DFT results

compound & space group & functional & N$_v$ at room temperature [per cm³] & valence-band separation E$_{v1}$ − E$_{v2}$ within the VBM spin channel [eV] & splitting between the highest spin-up and highest spin-down valence states [eV] \\
\hline
NaEuCl$_4$ & P2/c, #13 & r2SCAN+rVV10 & 9.1e+19 & 0.02 & 0.17 \\
SrLa$_2$RhO$_6$ & P2$_1$/c, #14 & r2SCAN meta-GGA & 4.9e+19 & 0.03 & 0.24 \\
Sr$_2$CoNpO$_6$ & P2$_1$/c, #14 & r2SCAN+U & 6.2e+20 & 0.00 & 0.05 \\
BeCrSnF$_6$ & P1, #1 & r2SCAN+U+rVV10 & 1.1e+21 & 0.70 & 1.95 \\